First-principles data

## SiO2 on (110) silicon, O atom (bonded to 2 Si at 1.61 to 1.62 Å with an angle of 138°; 2.2 Å from the defect's centre; 1.8 Å into the amorphous SiO2 from the interface) at a Si dangling bond (backed by two O and one Si) with added Cl (charge 0; 1.8 Å into the amorphous SiO2 from the interface) in a stack
r2SCAN ΔSCF on HSE06 geometries results
remark: atoms' shifts narrowly missed their lab check; one small model of the interface
ΔE_B(O 1s) referenced to the average line position inside the a-SiO2 layer without the defect: -0.44 eV

## 4H-carborundum, substitutional Mg on the Si site paired with a native C interstitial, 4H polytype, charge +1, spin 1/2, on the quasi-cubic site of Si, about Cs symmetry, nucleus: C with 4 Si at 1.88 to 1.89 Å, 4.14 Å from the atom with the most spin
r2SCAN on HSE06 geometries results
remark: in a test radical the isotropic part was over 25% off the all-electron value
A_iso(¹³C): 21.9 MHz
dipolar ¹³C hyperfine coupling constant T (A∥ = a_iso + 2T): 3.43 MHz

## the reaction WBr5* + H* → WBr4* + HBr* on Si-terminated tetragonal WSi2(112) precovered with 7.2 H per nm², 1.24 nm² cell
optB88-vdW//rev-vdW-DF2 results
remark: the same calculation in rev-vdW-DF2 missed its lab check on clean surfaces' barriers; the barrier may be too high, as the path starts above the reactants' lowest state; the layer rearranges into a higher form than its reference, and a lower one may exist
transition-state destabilization relative to the clean surface, both energies referenced to the gas (positive = less stable): 2.01 eV

## PbZrO3 (lead zirconium oxide) in #55, substitutional Re on the Pb site, at the 4h position with 8 O nearest neighbours, average bond length 2.73 Å
r2SCAN with HSE06 band edges results
remark: such peaks were too low in GaN
emission maximum assuming radiative hole capture by a center of charge +2: 0.79 eV